## C2TaTi3 (P6_3/mmc, no. 194), point defect F_C, 1/16 substitution
HSE06 results
energy of substitution: -1.85 eV

## BiCuO3 (001) surface (P2_1/c, no. 14), film 16.7 angstroms in thickness
PBEsol results
conduction band minimum below the vacuum level: 4.95 eV

## ordered Sc4SnSe0.5S2.5 (Immm, no. 71)
HISS results
average volume per atom: 19.8 Å³ per atom

## OSc2 (001) surface (I4_1/amd, no. 141), film 12.0 angstroms in thickness
r²SCAN results
mean nearest-neighbour distance: 2.190 angstrom
geometric slab thickness excluding atomic radii: 9.929 angstrom
min. internuclear distance: 2.187 angstrom

## V3PtN (C2/m), (100) surface, 8.8 Å film
r²SCAN results
work function φ: 4.86 eV

## Co3Fe2Pd3 (P-4m2, no. 115), neutral point defect V_Pd (next to 4 Co, 4 Fe and 4 Pd), supercell of 32 atoms
r²SCAN results
average outward displacement of the defect's nearest neighbors: -0.035 angstrom
largest displacement of a host atom: 0.156 angstrom

## ordered Hf0.75Ti0.25C (Pmmm, no. 47), neutral point defect V_Hf (site 2 of 2), supercell of 32 atoms
r²SCAN results
average outward displacement of the defect's nearest neighbors: 0.079 angstrom
largest displacement of a host atom: 0.101 angstrom

## tetragonal barium yttrium tantalate, point defect Hf_Y, 1/4 substitution
r²SCAN results
a: 5.938 angstrom
c lattice constant: 8.429 angstrom
doped-site bond distance d_avg, averaged over the 6 nearest neighbours: 2.119 angstrom
lattice volume change on a per-atom basis: -1.514 %

## tetragonal lead(II) titanate, point defect Ga_Pb, 16.7% Ga doping
r²SCAN results
remark: doubtful: two programs disagree under PBEsol
highest spin magnetic moment among all atomic sites: 0.396 μ_B

## AlBiS2 (C2/m, no. 12)
HISS results
remark: doubtful
N(E) within ~0.4 eV of E_F: 0.114 states/eV per atom

## CoSn, film, in (10-10) orientation,, approximately 10 Å thick
r²SCAN results
N(E) within ~0.2 eV of E_F: 1.026 states/eV per atom

## Y2Ni2Sn (P4/mbm), (100) surface, 7.3 Å film
r²SCAN results
N(E) within ~0.2 eV of E_F: 0.670 states/eV per atom

## Pb5STe2Se2 (Imm2)
SevenNet-l3i5 (machine-learned potential) results
remark: doubtful: the cell and its end members may not have kept one structure
energy of mixing ΔE_mix (reference states: Pb5SSe4 and Pb5STe4, both in space group Immm): 12.48 meV/atom

## Cd2SSe3Te2Zn4 (Cm, no. 8)
Stillinger-Weber (force field) results
aggregate shear-wave velocity V_S: 2.442 km/s
Debye temperature from elastic constants: 274.6 K

## ordered Si4Sn0.5Ge0.5C3 (Pm, no. 6)
PBEsol results
E_f: 0.17 eV per atom

## ordered Hf0.5Ti2.5NbN4 (I4/mmm, no. 139)
HSE06 results
N(E) within ~0.4 eV of E_F: 0.365 states/eV per atom